Simulation summary

| Compound | Space group | Case | Method | Result | experimental value |
|---|---|---|---|---|---|
| monoclinic Y2O3 | C2/m | electrons | r²SCAN+SOC | Seebeck coefficient (1e+18 cm⁻³ doping, 900 K) -691 uV/K; Seebeck coefficient (1e+19 cm⁻³ doping, 900 K) -493 uV/K; Seebeck coefficient (1e+20 cm⁻³ doping, 900 K) -299 uV/K; Seebeck coefficient (1e+21 cm⁻³ doping, 900 K) -131 uV/K | - |
| rhombohedral Ca3SiO5 | #160 | - | r2SCAN meta-GGA | ordinary index of refraction no (E ⊥ c) 1.763; refractive index nc (E ∥ c) 1.746 | refractive index = 1.722 (hexagonal, at 589 nm, in the basal plane), refractive index = 1.716 (hexagonal, at 589 nm, along c) |
| BaCo4Sb2O12 | I4/m | at 300 K | r²SCAN+U | median phonon mean free path for heat conduction 49 nm; v_median of heat-carrying phonons 3.2 km/s; median τph (heat carriers) 15 ps | - |
| PrCd3P3 | P63/mmc | at 300 K | r2SCAN meta-GGA | 3rd-order/2nd-order force ratio in percent for thermal displacements with classical statistics 22; 4ph percentage of the scattering rate of heat-carrying modes 16; 100 × κC/(κP + κC) 6 | - |